Calculated properties

Sr2PdTeO6 (space group C2/m) | DFT-r2SCAN | electrons per atom (filled shells, O 2p) 5.1 | band centre from the valence band top (filled shells, O 2p) -3.06 eV
NaTl2In3Br6 (space group C2/m) | r²SCAN+rVV10 | electrons per atom (filled shells, Br 4p) 5.4 | band centre from the valence band top (filled shells, Br 4p) -2.47 eV
La2Pd4Zn3Ga (space group P-4m2, no. 115) | DFT-r2SCAN | electrons per atom (filled shells, Zn 3d) 10 | band centre from the Fermi level (filled shells, Zn 3d) -7.35 eV | electrons per atom (filled shells, Ga 4s) 1.3 | band centre from the Fermi level (filled shells, Ga 4s) -6.42 eV | electrons per atom (filled shells, Ga 4p) 2.3 | band centre from the Fermi level (filled shells, Ga 4p) -2.78 eV
Be2SeS (space group P-4m2, no. 115) | DFT-r2SCAN | electrons per atom (filled shells, Se 4p) 4.3 | band centre from the valence band top (filled shells, Se 4p) -2.56 eV | electrons per atom (filled shells, S 3p) 4.5 | band centre from the valence band top (filled shells, S 3p) -3.17 eV
Pd3Pt4Zn (space group C2/m, no. 12) | DFT-r2SCAN | electrons per atom (filled shells, Pd 4d) 9.3 | band centre from the Fermi level (filled shells, Pd 4d) -2.64 eV | electrons per atom (filled shells, Pt 5d) 9.0 | band centre from the Fermi level (filled shells, Pt 5d) -3.29 eV | electrons per atom (filled shells, Zn 3d) 10 | band centre from the Fermi level (filled shells, Zn 3d) -7.24 eV
Ti4Zn2O (space group Fd-3m, no. 227) | DFT-r2SCAN | electrons per atom (filled shells, Ti 3d) 3.0 | band centre from the Fermi level (filled shells, Ti 3d) -1.54 eV | electrons per atom (filled shells, Zn 3d) 9.9 | band centre from the Fermi level (filled shells, Zn 3d) -7.58 eV | electrons per atom (filled shells, O 2p) 4.9 | band centre from the Fermi level (filled shells, O 2p) -7.06 eV
Y6Ni2Ge (space group Immm) | DFT-r2SCAN | electrons per atom (filled shells, Y 4d) 2.1 | band centre from the Fermi level (filled shells, Y 4d) -1.64 eV | electrons per atom (filled shells, Ni 3d) 8.9 | band centre from the Fermi level (filled shells, Ni 3d) -2.10 eV | electrons per atom (filled shells, Ge 4s) 1.4 | band centre from the Fermi level (filled shells, Ge 4s) -8.56 eV
ScPdAl (space group Pnma, no. 62) | DFT-r2SCAN | electrons per atom (filled shells, Sc 3d) 1.7 | band centre from the Fermi level (filled shells, Sc 3d) -2.15 eV | electrons per atom (filled shells, Pd 4d) 9.3 | band centre from the Fermi level (filled shells, Pd 4d) -4.09 eV | electrons per atom (filled shells, Al 3p) 2.5 | band centre from the Fermi level (filled shells, Al 3p) -2.92 eV
Ba2Sr2Fe4O11 (space group Cmmm) | r²SCAN+U | electrons per atom (filled shells, Ba 5p) 5.9 | band centre from the Fermi level (filled shells, Ba 5p) -10.95 eV | electrons per atom (filled shells, Fe 3d) 5.7 | band centre from the Fermi level (filled shells, Fe 3d) -6.09 eV | electrons per atom (filled shells, O 2p) 5.2 | band centre from the Fermi level (filled shells, O 2p) -2.67 eV
YMn2Si3 (space group Cmcm, no. 63) | DFT-r2SCAN | electrons per atom (filled shells, Y 4d) 2.2 | band centre from the Fermi level (filled shells, Y 4d) -2.72 eV | electrons per atom (filled shells, Mn 3d) 6.1 | band centre from the Fermi level (filled shells, Mn 3d) -2.18 eV | electrons per atom (filled shells, Si 3p) 2.9 | band centre from the Fermi level (filled shells, Si 3p) -4.22 eV
Mg11Ni4In9 (space group Cmmm, no. 65) | DFT-r2SCAN | electrons per atom (filled shells, Ni 3d) 9.1 | band centre from the Fermi level (filled shells, Ni 3d) -1.65 eV | electrons per atom (filled shells, In 5s) 1.5 | band centre from the Fermi level (filled shells, In 5s) -5.62 eV | electrons per atom (filled shells, In 5p) 2.8 | band centre from the Fermi level (filled shells, In 5p) -2.95 eV
Tl2Mg(CO3)2 (space group R-3, no. 148) | r²SCAN+rVV10 | electrons per atom (filled shells, O 2p) 4.8 | band centre from the valence band top (filled shells, O 2p) -3.82 eV